Computed values

When an O atom (neighbours Ga at 1.84 Å (which has 4 O), Ga at 1.90 Å (4 O), In at 2.11 Å (4 O); 2.3 Å from the defect) at an O vacancy (charge +2; the missing O was bonded to 1 In and 2 Ga; nearest metals In at 2.5 Å, Ga at 2.6 Å, Ga at 2.8 Å, Zn at 3.3 Å and Zn at 3.3 Å) in amorphous InGaZnO4 of low density (4.75 g/cm³) (1 eV broadening, energy scale calibrated to ZnO's measured peak) is calculated with LAK with a full core hole on r2SCAN geometries (remark: not checked against measurements; a learned potential made the glass), the peak cross-section of the O K-edge absorption (1st of 3 peaks) is 0.72 Mb, the peak cross-section of the O K-edge absorption (2nd of 3 peaks) is 1.11 Mb and the peak cross-section of the O K-edge absorption (3rd of 3 peaks) is 0.80 Mb.